DFT results

With r²SCAN+rVV10, we obtain for the reaction Hf(NEtMe)4 → Hf(NEtMe)3* + NEtMe* (Hf(NEtMe)4 = tetrakis(ethylmethylamido)hafnium) at a full inhibitor layer of trimethoxy(propyl)silane (bound by Si(nPr)(OMe)3 → SiC6H15O3* + ½ H2; 1.9 per nm²) on clean Ru(0001) surface (1.57 nm² periodic slab model) (remark: the inhibitors move aside, over an unknown barrier) a Bader charge of the reacting Ru atom at the transition state of 0.19 e, a Bader charge of the reacting Hf atom at the transition state of 2.40 e and a Bader charge of the reacting N atom at the transition state of -1.07 e.